With DFT-PBEsol, we obtain for zinc germanium nitride in #160 a C44 of 70.18 GPa. With PET-OMAD-S (machine-learned potential), we obtain for Au2Ge in #227 an atomic volume of 18.9 Å³ per atom. With DFT-PBE, we obtain for MoCo in #166 an atomic volume of 13.4 Å³ per atom. With DFT-PBE, we obtain for La2FeAlO6 in P4/mmm (at 6 GPa) an atomic volume of 10.9 Å³ per atom.